Simulation summary

compound; space group; system; method; remark; ¹⁷O Fermi contact term [MHz]; anisotropic ¹⁷O hyperfine coupling constant b (A∥ = a + 2b) [MHz]; eQV_zz/h at the ¹⁷O nucleus [MHz]; site spin magnetisation (Voronoi-cell integration) [electrons]
anatase TiO2; I41/amd; cobalt replacing titanium, charge +2, spin 3/2, about C1 symmetry, nucleus: O with 1 Co at 1.83 Å and 2 Ti at 2.16 to 2.32 Å, 1.83 Å from the atom with the most spin; DD-PBE0 on HSE06 geometries; a lower, rearranged state exists; -17.1; -40.1; -10.9; 0.790